## orthorhombic WSnTe₄(110) slab (space group Imma), 8.4 Å film
PBEsol results
work function Φ: 4.9 eV

## orthorhombic ordered InSe₀.₅S₀.₅(100) slab (space group Pmn2₁), 8.2 Å film
PBE+D3(BJ) results
ionization potential: 5.7 eV

## cubic RuPtAl₂ (space group Fm-3m), point defect Ga_Al, 25% Ga
LAK results
average DOS within approximately ±0.4 eV of the Fermi level: 0.318 states/eV per atom

## WS₂, 2D slab
HSE06@PBE results
ionization potential: 6.0 eV

## tetrataenite (NiFe), (110) slab, 3.5 Å film
RPBE results
remark: doubtful: it includes the strain energy of another functional's geometry
specific surface energy: 2.0 J/m2

## trigonal ordered WSe₁.₅Te₀.₅ (space group P3m1), neutral point defect Se_Te, 24-atom cell
HSE03 results
calculated widest gap in the density of states around EF: 1.213 eV
calculated energy gap between occupied and unoccupied states: 1.213 eV

## β-Si₃N₄(0001) slab, 4.4 Å film
PBE results
average nearest-neighbour interatomic distance: 1.675 angstrom
film thickness t from the outermost nuclear positions: 3.609 angstrom
shortest interatomic distance: 1.616 angstrom

## tetragonal LiGdAg₂ (space group P4/mmm)
WC results
magnetic moment: 1.8 μB per atom

## zincblende GaBi(110) slab, 8.9 Å film
LDA results
remark: doubtful: it includes the strain energy of another functional's geometry
specific surface energy: 0.5 J/m2

## monoclinic HfSnSe₂Te₂ (space group Pm)
PET-OMat-S (machine-learned potential) results
remark: doubtful: it includes the strain energy of another functional's geometry
formation energy per atom: -0.6 eV/atom

## monoclinic ordered WS₁.₅Se₀.₅ (space group Pm), 2D slab, 2 layers
rev-vdW-DF2 results
remark: doubtful
ionization potential: 5.4 eV

## tetragonal SnS₂(110) slab (space group I-42d), 8.7 Å film
rVV10 results
ionization potential: 6.6 eV
observed: SnS2 (P-3m1): ionisation energy = 6.54 eV